DFT results

Q: What does SevenNet-l3i5 (machine-learned potential) give for the point defect Ru_Pd in L12 FePd3 (1 in every 24 substituted)?
A: The ΔE_sub is 0.80 eV.

Q: What does PBEsol+DMFT give for a (110) film of Mg2Sc2MnS6 (about 10 Å thick (on the ordered crystal's own axes))?
A: The largest persistent d-electron local moment in the paramagnet is 4.737 μB and the max. d-shell μ_inst is 4.765 μB.

Task: estimate the evGW0@r2SCAN result for RbKPtTe2 in Imm2, no. 44.
Answer: calculated widest band gap in the vicinity of the Fermi level 2.079 eV and calculated E_LUMO − E_HOMO 2.079 eV

Q: What does HSE12 give for the point defect Sn_As (site 4 of 4) in ordered In0.6Al0.4P0.2As0.8 in Imm2, no. 44 (1 in every 20 substituted)?
A: The calculated widest band gap in the vicinity of the Fermi level is 0.883 eV and the highest spin moment of any atom is 0.157 μB.

Q: What does r²SCAN give for the point defect Si_Ga in LaRhPdGa2 in I-4m2, no. 119 (1 in every 10 substituted)?
A: The density of electronic states g(E) within roughly 0.4 eV on either side of the Fermi level is 0.600 states/eV per atom.

Q: What does WC give for the point defect Ag_Pt in PtS in P42/mmc, no. 131 (1 in every 16 substituted) (remark: doubtful)?
A: The ΔE_sub is 1.14 eV.

Q: What does HSE give for a (100) film of Ba2SrS3 (about 11 Å thick ({110} on the underlying cubic axes))?
A: The electron affinity is 1.62 eV.

Q: What does r²SCAN give for the point defect Zn_Mg in Mg2WRh3 in P4/mmm, no. 123 (1 in every 8 substituted)?
A: The ΔE_sub is -0.04 eV.

Task: estimate the r2SCAN+D3(BJ) result for a nanosheet of ordered MoSe1.8Te0.2 in Cm, no. 8 (2L) (remark: doubtful).
Answer: electron affinity 4.29 eV

Q: What does GGA-PBEsol give for CaFePN(100) surface in P4/nmm, no. 129 (thickness t = 3.6 Å)?
A: The magnetic moment is 0.37 Bohr magnetons per atom.

Task: estimate the r2SCAN+SOC result for Pd2Au6Al in C2/m, no. 12.
Answer: density of electronic states g(E) within roughly 0.2 eV on either side of the Fermi level 0.308 states/eV per atom

Q: What does MACE-MPA-0 (machine-learned potential) give for LuAlLa6O2 in Pmma, no. 51?
A: The polycrystalline shear modulus in the Voigt-Reuss-Hill approximation is 32.68 GPa, the VRH-averaged elastic modulus E is 82.82 GPa, the maximum zone-centre vibrational frequency of the computational cell is 301.9 1/cm, the Poisson's ratio from the Hill-averaged bulk and shear moduli is 0.267, the longitudinal sound speed in the polycrystalline material is 3.921 km s⁻¹ and the transverse elastic wave velocity in the polycrystal is 2.210 km s⁻¹.